DFT results

CaSnN₂ (calcium tin nitride) (I4̄2d), neutral vacant nitrogen site, 32-atom simulation cell, with respect to the elemental phases
functional: LDA
remark: doubtful: it includes the strain energy of another functional's geometry
defect formation energy: 2.29 eV

intermetallic Ir₃RhAl₆ (P3m1), neutral vacant aluminum site (site 3 of 6), 30-atom simulation cell, with respect to the elemental phases
functional: r²SCAN
defect formation energy: 3.37 eV

As₃GaIn₄P₂ (P1), neutral vacant phosphorus site (next to 1 Ga and 3 In), 30-atom simulation cell, with respect to the elemental phases
functional: HSE
remark: doubtful: it includes the strain energy of another functional's geometry
defect formation energy: 3.13 eV

MgCdZn4S6 (P3m1), neutral S vacancy (site 4 of 6), 36-atom cell, from the pure elements
functional: r2SCAN+D3(BJ)-ATM
defect formation energy: 4.44 eV

K5PdO2Br (P4/mmm), neutral K interstitial, 36-atom cell, from the pure elements
functional: HSE
remark: doubtful: it includes the strain energy of another functional's geometry
defect formation energy: 1.17 eV

intermetallic Sc₄ZrCu (P4/mmm), neutral scandium on the copper site, 24-atom simulation cell, with respect to the elemental phases
functional: HSE
remark: doubtful: it includes the strain energy of another functional's geometry
defect formation energy: 2.05 eV

intermetallic Ca₃Pt₃Cu (Cmcm), neutral vacant copper site, 42-atom simulation cell, with respect to the elemental phases
functional: GGA-PBEsol
defect formation energy: 1.01 eV

AgBO₂ (C2/m), neutral vacant oxygen site (site 1 of 2), 32-atom simulation cell, with respect to the elemental phases
functional: HSE
remark: doubtful: it includes the strain energy of another functional's geometry
defect formation energy: 5.10 eV

Cd₂Zn₅Te₇ (cadmium zinc telluride) (R3m), neutral vacant tellurium site (site 4 of 7), 42-atom simulation cell, with respect to the elemental phases
functional: PET-MAD-S 1.6 (machine-learned potential)
defect formation energy: 2.52 eV

intermetallic CaLa₂CoBi (P4/mmm), neutral vacant lanthanum site, 30-atom simulation cell, with respect to the elemental phases
functional: MACE-MPA-0 (machine-learned potential)
defect formation energy: 1.45 eV

Hf₂SnS₆ (hafnium tin sulfide), neutral vacant sulfur site in a sheet, 36-atom simulation cell, with respect to the elemental phases
functional: GGA-PBEsol
defect formation energy: 1.43 eV

ScRhGa5 (P4/mmm), neutral Ga vacancy (12-fold site), 28-atom cell, from the pure elements
functional: OFR2
remark: doubtful: it includes the strain energy of another functional's geometry
defect formation energy: 1.13 eV

Sc7AlN8 (P2/m), neutral N vacancy (site 1 of 4), 32-atom cell, from the pure elements
functional: GGA-PBEsol
defect formation energy: 3.72 eV

S₄Se₄Sn₃Ti (C2), neutral vacant selenium site (site 1 of 2), 24-atom simulation cell, with respect to the elemental phases
functional: r2SCAN+D3(BJ)
defect formation energy: 1.33 eV

Ir₃B₂ (iridium boride) (Fdd2), neutral helium interstitial defect, 30-site supercell, μ_Ir at the Ir-rich limit
functional: GGA-PBEsol
defect formation energy: 3.80 eV

Sr5InAl8 (R-3m), neutral In-on-Sr antisite (18-fold site), 28-atom cell, from the pure elements
functional: r2SCAN+D3(BJ)
defect formation energy: 1.39 eV

Ca₂VO₃ (calcium vanadium oxide) (Immm), neutral vacant oxygen site (site 2 of 2), 36-atom simulation cell, with respect to the elemental phases
functional: r²SCAN
defect formation energy: 6.58 eV

intermetallic La₆CoZn₂ (P6̄2m), neutral cobalt self-interstitial, 27-atom simulation cell, with respect to the elemental phases
functional: MACE-MPA-0 (machine-learned potential)
defect formation energy: 0.01 eV

As₂BaCa₂O₈ (R3̄), neutral vacant oxygen site (2-fold site), 26-atom simulation cell, with respect to the elemental phases
functional: HSE
remark: doubtful: it includes the strain energy of another functional's geometry
defect formation energy: 2.67 eV

intermetallic Pt₂Cu (P1̄), neutral vacant copper site (next to 4 Cu and 8 Pt), 36-site supercell, μ_Pt at the Pt-rich limit
functional: r²SCAN
defect formation energy: 0.81 eV

intermetallic Fe₂Ni₇ (P3̄1m), neutral nickel on the iron site, 27-site supercell, μ_Ni at the Ni-rich limit
functional: PET-OMat-S (machine-learned potential)
defect formation energy: -0.27 eV

Sr2Pt3PdAl4 (P-4m2), neutral Pt vacancy (4-fold site), 30-atom cell, from the pure elements
functional: LDA
remark: doubtful: it includes the strain energy of another functional's geometry
defect formation energy: 2.52 eV

MgCdZn2Te4 (R3m), neutral Te vacancy (next to 3 Mg and 1 Zn), 32-atom cell, from the pure elements
functional: TM
remark: doubtful: it includes the strain energy of another functional's geometry
defect formation energy: 3.55 eV

As₂GaIn₃N₂ (Cm), neutral vacant indium site (next to 1 N), 48-atom simulation cell, with respect to the elemental phases
functional: optB88-vdW
remark: doubtful: it includes the strain energy of another functional's geometry
defect formation energy: 1.55 eV

ordered Cd₀.₂Zn₀.₈S (Cm), neutral cadmium self-interstitial, 30-atom simulation cell, with respect to the elemental phases
functional: r2SCAN+D4
defect formation energy: 3.98 eV

Bi₄Sb₂SeTe₈, neutral vacant bismuth site (next to 2 Se and 4 Te) in a sheet, 30-atom simulation cell, with respect to the elemental phases
functional: MS1
remark: doubtful: it includes the strain energy of another functional's geometry
defect formation energy: 1.64 eV

Al₂Ga₂NP₃ (P1), neutral vacant gallium site (next to 4 P), 32-atom simulation cell, with respect to the elemental phases
functional: GGA-PBEsol
defect formation energy: 3.62 eV

intermetallic La₂Pd₃NiGa₂ (P3m1), neutral palladium self-interstitial, 32-atom simulation cell, with respect to the elemental phases
functional: MS-PBEl
remark: doubtful: it includes the strain energy of another functional's geometry
defect formation energy: -0.39 eV

GeNO₂ (Pm), neutral vacant germanium site (site 1 of 2), 32-atom simulation cell, with respect to the elemental phases
functional: HSE06+D3(BJ)
remark: doubtful: it includes the strain energy of another functional's geometry
defect formation energy: 12.47 eV

intermetallic AuAg₅In₂ (Pbam), neutral vacant indium site, 32-atom simulation cell, with respect to the elemental phases
functional: HSE
remark: doubtful: it includes the strain energy of another functional's geometry
defect formation energy: 0.88 eV

HfTi₅C₃ (hafnium titanium carbide) (C2/m), neutral vacant titanium site (site 3 of 4), 36-atom simulation cell, with respect to the elemental phases
functional: HSE
remark: doubtful: it includes the strain energy of another functional's geometry
defect formation energy: 5.35 eV

intermetallic BaIr (P6₃/mmc), neutral vacant iridium site, 32-site supercell, μ_Ba at the Ba-rich limit
functional: r²SCAN
remark: doubtful
defect formation energy: 1.28 eV